First-principles data

crystal & space group & case & method & remark & surface energy γ [J m-2] & expt. \\
\hline
ZrTiSi4 & P2/c & (001) surface, 4.3 Å film & r2SCAN & - & 1.79 & - \\
dinickel germanide(0 1 0) surface & Pnma & 7.7 Å film & r2SCAN & doubtful: it includes the strain energy of another functional's geometry & 1.78 & - \\
hexagonal CoMnGe(11-20) surface & - & 8.2 Å film & PBEsol & doubtful: it includes the strain energy of another functional's geometry & 2.07 & - \\
tantalum arsenide(1 0 0) surface & I41md & 3.5 Å film & PBEsol & doubtful: it includes the strain energy of another functional's geometry & 1.92 & - \\
bct tin(1 0 0) surface & I4/mmm & 10.9 Å film & MACE-MPA-0 (machine-learned potential) & doubtful & 0.32 & Sn (I41/amd): mean surface energy 0.673 J/m² (at melting point, in vacuum, zero creep) \\
Ni2Fe3(0 0 1) surface & Immm & 6.6 Å film & PBEsol & - & 2.55 & - \\
Al2Ga2InP5(1 0 0) surface & Imm2 & 5.9 Å film & SCAN & doubtful: it includes the strain energy of another functional's geometry & 0.99 & - \\
fluorite-type titanium hydride(1 1 0) surface & - & 4.6 Å film & WC & doubtful: it includes the strain energy of another functional's geometry & 1.81 & - \\
Ti4CN3 & C2/m & (010) surface, 6.0 Å film & r2SCAN & doubtful: it includes the strain energy of another functional's geometry & 3.22 & - \\
MoWGe2Si2(0 1 0) surface & Cmmm & 4.0 Å film & PET-OMAD-S (machine-learned potential) & - & 1.96 & - \\
wurtzite mercury selenide(10-10) surface & - & 3.8 Å film & PET-OMAD-S (machine-learned potential) & - & 0.16 & - \\
PbAs2O6 & P-31m & (11-20) surface, 10.0 Å film & SevenNet-l3i5 (machine-learned potential) & - & 0.57 & - \\
CrB-type VB & Cmcm & (001) surface, 8.9 Å film & SevenNet-0 (machine-learned potential) & - & 3.29 & - \\
CoFe4(0 0 1) surface & I4/mmm & 21.4 Å film & PBE & - & 2.62 & - \\
Co2CaP2(1 0 0) surface & I4/mmm & 3.9 Å film & PET-OMat-S (machine-learned potential) & - & 1.27 & - \\
In3Lu(1 1 1) surface & Pm-3m & 10.4 Å film & PBEsol & - & 0.82 & - \\